DFT results

formula; system; method; remark; intensity-weighted centroid of the harmonic frequencies [cm^-1]
(101) surface of α-cristobalite SiO2 with 4.9 Q³ silanols/nm²; "band of the O-H stretch of weakly hydrogen-bonded OH bonded to Si (the lower in wavenumber of 2 such; 4 modes per cell) at the reacting site before the step O-H* + MoOCl4 → O-MoOCl3* + HCl, cell area 1.6 nm²"; DFT (PBEsol); such values missed their lab check in r2SCAN+rVV10; 3490